First-principles data

Ti6AlBi2 (P-62m) | r²SCAN | B_0: 105 GPa
Bi6FeNb3O18 (P1, triclinic) | r2SCAN+U | B_0: 72 GPa